DFT results

## cubic MgO(100)/hexagonal SrCuAs(10-10)
r2SCAN+rVV10 with HSE06 band edges results
valence-band offset (MgO minus SrCuAs): -3.81 eV
conduction-band offset (MgO minus SrCuAs): 2.36 eV